Computed values

| Compound | Symmetry | Functional | Density of states at the Fermi level [per eV per atom] |
|---|---|---|---|
| CuZn2 | Pnma | DFT (r2SCAN) | 0.22 |